| Formula | System | Functional | εzz (z normal to the (001) plane) [%] |
|---|---|---|---|
| rutile GeO₂ | (001) plane strained biaxially by -0.5% | DFT-PBEsol | 0.322 |